Simulation summary

compound, space group, functional, ⟨V_Bader⟩(Hf) [Å³], ⟨V_Bader⟩(Ti) [Å³], ⟨V_Bader⟩(C) [Å³]
TiHfC₂, R3̄m, DFT-r2SCAN, 10.8, 8.1, 13.2